Simulation summary

a regular Si-Si bond near the interface of SiO2 on Si(001) (1.6 Å into the Si from interface 2, at a site bonded to 1 O + 3 Si, Fermi level at the VBM of Si) was studied in r²SCAN (remark: one site in one model; not checked against measurements), where its formation energy from the neutral site as built (charge 0) equals 0.00 eV.